Calculations on Pt7Al (Fm-3m) with r²SCAN yield an intrinsic resistivity at 300 K of 18.1 μΩ·cm.
Calculations on BiTeH (P-1) with r²SCAN+rVV10 yield a bulk modulus of 20 GPa.